Calculated properties

Calculations on rhombohedral Tl4AgPu3S8 (space group R-3m) with HSE06 yield a calculated VBM–CBM gap of 0.00 eV.

Calculations on PdPt (space group Pmmn) with HSE06 yield a calculated VBM–CBM gap of 0.00 eV.

With HSE06, we obtain for cubic Ba2AuP (space group Fm-3m) a calculated VBM–CBM gap of 1.03 eV.

With HSE06, we obtain for tetragonal WCrAsO (space group P4/nmm) a calculated VBM–CBM gap of 0.00 eV.

Calculations on monoclinic Rb3AlO3 (space group C2/m) with GW (G0W0@r²SCAN) yield a calculated VBM–CBM gap of 5.43 eV.

Calculations on C4H8BF4LiO (space group P21/c) with HSE06 yield a calculated VBM–CBM gap of 7.56 eV.

Calculations on monoclinic ZnGa2Br8 (space group C2/m) with HSE06 yield a calculated VBM–CBM gap of 4.16 eV.

With HSE06, we obtain for C9H7NO4Zn (space group C2/c) a calculated VBM–CBM gap of 4.69 eV.

Calculations on Rb3AuSi4 (space group Pmmn) with HSE06 yield a calculated VBM–CBM gap of 1.31 eV.

Calculations on rhombohedral CeTaV2O6 (space group R3) with HSE06 yield a calculated VBM–CBM gap of 2.78 eV.

Calculations on monoclinic K3UCl7 (space group Cm) with HSE06 yield a calculated VBM–CBM gap of 3.23 eV.

With HSE06, we obtain for monoclinic TlPuO(AsO4) (space group C2/c) a calculated VBM–CBM gap of 2.76 eV.

Calculations on rhombohedral Cu2Cr3AsS8 (space group R-3m) with HSE06 yield a calculated VBM–CBM gap of 0.00 eV.

With HSE06, we obtain for triclinic Co(H3PO4)2(H2PO4)2 (space group P-1) a calculated VBM–CBM gap of 5.03 eV.

With HSE06, we obtain for trigonal La2PdPtSb2 (space group P3m1) a calculated VBM–CBM gap of 0.00 eV.

Calculations on rhombohedral CaSc3(BO3)4 (space group R32) with r2SCAN yield a calculated VBM–CBM gap of 0.00 eV.